{"compound": "amorphous HfO2 with 6.7 OH per nm²", "system": "reaction O-[C4H12NSi]* + MoCl5 → O-MoCl4* + [C4H12NSi]Cl at a full inhibitor layer of bis(dimethylamino)dimethylsilane (bound by SiMe2(NMe2)2 + H* → SiC4H12N* + C2H7N; 1.7 per nm²), 1.19 nm² cell, gas at 10 Pa", "method": "transition-state theory on rev-vdW-DF2//r²SCAN+rVV10", "remark": "not checked against measurements; an unconfirmed saddle; one patch of a glass that a learned potential made; other bonds change too; with estimated vibrations", "log10 of the forward rate constant from the adsorbed state (s⁻¹) at 400 °C": 6.9}